Calculated properties

Q: What does PBEsol+DMFT give for MgZrNi2 (Fm-3m, no. 225) (shear strain of +2.25% between the [001] and [110] directions)?
A: The largest lasting moment of a d shell in the paramagnet is 0.086 μB, the largest instantaneous moment of a d shell is 0.994 μB and the mass enhancement of the quasiparticles is 1.242.

Task: estimate the PBEsol+DMFT result for RuIr5 (Cmmm) (+2% biaxial strain in the (001) plane).
Answer: largest lasting moment of a d shell in the paramagnet 0.123 μB, largest instantaneous moment of a d shell 1.578 μB and mass enhancement of the quasiparticles 1.043

Q: What does PBEsol+DMFT give for HfTi2AlB (P4/mmm) (on the lattice of HfTi2InB)?
A: The largest lasting moment of a d shell in the paramagnet is 0.140 μB, the largest instantaneous moment of a d shell is 1.596 μB and the mass enhancement of the quasiparticles is 1.163.

Task: estimate the PBEsol+DMFT result for Na2LiRhCl6 (R3, no. 146) (uniaxial [0001] strain of +1.6%).
Answer: largest lasting moment of a d shell in the paramagnet 0.000 μB and largest instantaneous moment of a d shell 1.082 μB

Task: estimate the PBEsol+DMFT result for Zr3TiO (Pm-3m).
Answer: largest lasting moment of a d shell in the paramagnet 0.259 μB, largest instantaneous moment of a d shell 1.661 μB and mass enhancement of the quasiparticles 1.125

Q: What does PBEsol+DMFT give for IrRu3 (P63/mmc)?
A: The largest lasting moment of a d shell in the paramagnet is 0.094 μB, the largest instantaneous moment of a d shell is 1.579 μB and the mass enhancement of the quasiparticles is 1.149.

Task: estimate the PBEsol+DMFT result for Na2LiMoF6 (Fm-3m).
Answer: largest lasting moment of a d shell in the paramagnet 2.847 μB and largest instantaneous moment of a d shell 2.946 μB

Q: What does PBEsol+DMFT give for Heusler FeCo2Ga ((001)-plane biaxial strain: +2.4%, cell clamped out of plane)?
A: The largest lasting moment of a d shell in the paramagnet is 2.628 μB and the largest instantaneous moment of a d shell is 2.822 μB.